DFT results

crystal & symmetry & system & theory & remark & result & experimental value \\
\hline
Pd2Zn3 & P4/mmm & on the lattice of Pd2Cu3 & WC & - & density of states within about 0.2 eV of the Fermi level 0.271 states/eV per atom & - \\
ordered Cd0.4Zn0.6Se0.2Te0.8 & R3m, no. 160 & -2.4% uniaxial strain along [1-100] & MACE-MPA-0 (machine-learned potential) & - & energy relative to the unstrained cell 2.627 meV/atom; uniaxial stress, positive in tension -1.100 GPa & - \\
moissanite-6H (SiC) & - & started as P63mc (form 2) & r2SCAN & doubtful: it includes the strain energy of another functional's geometry & energy of formation -0.36 eV per atom & formation enthalpy = -65.2 kJ/mol, or -0.338 eV/atom (6H, 298 K) \\
Pb8SnSiGe2 & I4/mmm & - & LDA & - & density of states within about 0.4 eV of the Fermi level 0.406 states/eV per atom & - \\
NbRe & Cmmm, no. 65 & - & PBE & - & density 14.26 g/cm³; mean distance to the nearest neighbour 2.759 Å; lattice constant a 3.185 Å; lattice constant b 4.528 Å; lattice constant c 4.507 Å; mean distance from the Re site to its 8 nearest neighbours 2.764 Å & Nb0.5Re0.5 (alloy, σ, P42/mnm): density = 14.4 g/cm³ \\
NaLiNi2O3 & P212121, no. 19 & - & PBE+U & - & energy of formation -1.37 eV per atom & - \\
AuSbSSe & R3m, no. 160 & at 4 GPa & PBE & - & calculated smallest direct gap 1.307 eV & - \\
CaSrHf2O6 & Pmm2 & - & PBE & - & lowest optical phonon at the zone centre (negative if imaginary) 67.09 cm⁻¹ & - \\
MgCdPCl & Pmm2, no. 25 & - & PET-OMat-S (machine-learned potential) & - & energy of formation -0.79 eV per atom & - \\
beta-NaS & - & +3% biaxial strain in the (11-20) plane & PBEsol & - & strain normal to the (11-20) plane -1.866 % & - \\
AgBiSCl2 & Cmcm, no. 63 & - & r2SCAN & doubtful: it includes the strain energy of another functional's geometry & energy of formation -0.76 eV per atom & - \\
CuMnO2 & C2/m & +3.6% shear strain between [001] and [010] & HSE06 & not the ground state & net moment 1.00 μB per atom & - \\
Sr2TiNbO6 & P4/mmm, no. 123 & - & MACE-MPA-0 (machine-learned potential) & - & elastic constant C44 76.75 GPa; Poisson's ratio (Hill average) 0.275; longitudinal speed of sound in a polycrystal 7.379 km/s; transverse speed of sound in a polycrystal 4.113 km/s; elastic Debye temperature 580.3 K & - \\
rutile (TiO2) & - & +0.75% shear strain between [100] and [001] & LDA & - & hole mass (harmonic mean over directions) 2.710 m_e; energy relative to the unstrained cell 0.225 meV/atom; shear stress 0.955 GPa & unstrained TiO2 (anatase, I41/amd): hole mass = 0.8 m_e \\
HfTaNb4N6 & Pm & -2.4% uniaxial strain along [010] & r2SCAN & - & lattice constant a 2.922 Å; lattice constant b 5.589 Å; lattice constant c 7.963 Å; density 10.59 g/cm³; mean distance to the nearest neighbour 2.195 Å; shortest distance from Nb to its first shell of neighbours 2.180 Å & - \\
GeSiS2Se2 & C2 & -0.5% uniaxial strain along [001] & GW (G0W0 from PBEsol) & - & calculated band gap 2.71 eV & - \\
ScTiO3 & R-3c, no. 167 & - & LDA & - & density of states within about 0.2 eV of the Fermi level 0.599 states/eV per atom; spin polarisation near the Fermi level 36.58 %; largest spin moment on one atom 0.404 μB & - \\
B20 CoSi & P213, no. 198 & - & vdW-DF-cx & - & volume 10.8 Å³ per atom & - \\
SnCd4S4Se & I-4m2, no. 119 & - & PET-OMAD-S (machine-learned potential) & - & energy of formation -0.50 eV per atom & - \\
LiScCr2O4 & Pmmm, no. 47 & - & PET-OMat-S (machine-learned potential) & - & highest zone-centre vibration of the computed cell 700.0 cm⁻¹ & - \\
RuRhAl2 & Fm-3m, no. 225 & on the lattice of RuCoAl2 & PBE & - & elastic constant C44 144.4 GPa; Poisson's ratio (Hill average) 0.271; longitudinal speed of sound in a polycrystal 7.358 km/s; transverse speed of sound in a polycrystal 4.123 km/s; elastic Debye temperature 586.6 K & - \\
Bi4CrCo3O12 & R3, no. 146 & - & PBE+U & - & lattice constant a 5.586 Å; lattice constant c 28.32 Å & - \\
rhombohedral perovskite LaAlO3 & - & at 12 GPa & PBEsol & - & calculated band gap 3.84 eV & LaAlO3 (perovskite, R-3c) at ambient pressure: band gap = 5.6 eV \\
Co3Cu3Cd2N2 & P-4m2, no. 115 & +1.6% biaxial strain in the (001) plane & r2SCAN & doubtful & energy relative to the unstrained cell 5.211 meV/atom; mean in-plane stress, positive in tension 4.388 GPa & - \\